Q: What does r²SCAN+U give for Mg₁₂TiV₅O₁₈ in C2/m, No. 12?
A: The shear modulus is 124 GPa and the modulus of elasticity is 299 GPa.